Computed values

With HISS + transition-state theory with a kT/h prefactor, we obtain for Si dangling bond with two Si and one O back bonds near the interface of Si(001) with an Al2O3/SiO2 stack (0.5 Å into the Si from interface 1, the upper (001) face of Si against SiO2, total charge 0, reaction: Si• + H2 → Si-H + H) (remark: one path at one site in one model; the released atom ends up bonded, not free; the same calculation in HSE06 missed its lab check) a log10 of the zero-point-corrected forward rate per second (at 125 °C) of 3.8, a log10 of the zero-point-corrected forward rate per second (at 400 °C) of 7.8, a log10 of the zero-point-corrected reverse rate per second (at 125 °C) of 5.5 and a log10 of the zero-point-corrected reverse rate per second (at 400 °C) of 8.8. With HSE06 hybrid DFT, we obtain for Al2SiO5/GaN(0001) interface with a nearby oxygen vacancy (depth 0.8 Å in the amorphous Al2SiO5 from interface 1 (Ga-polar (0001) GaN/a-Al2SiO5), site with 2 Al and 1 Ga neighbours) (remark: one site in one model; shallow levels aren't counted; a lower structure may be missing) a stable charge with the Fermi level at the VBM of GaN of 2 e and a stable charge with the Fermi level at the CBM of GaN of 0.00 e.